First-principles data

Crystal & System & Functional & First reactant's reacting Pt–O bond length [angstrom] & Pt-O Mayer BO (reacting bond, reactant 1) & Hirshfeld partial charge on the Pt atom of the first reactant [e] & Length of the hydrogen–nitrogen bond that reacts in the second reactant [angstrom] & MBO(H–N) for the reacting bond in the second reactant \\
\hline
gas-phase protolysis Pt(acac)2 + (CH3)3CNH2 → Pt((CH3)3CNH)(acac) + Hacac & Hacac: acetylacetone (enol), acac: acetylacetonate & ωB97X-D3(BJ) & 1.99 & 1.21 & 0.34 & 1.02 & 0.99 \\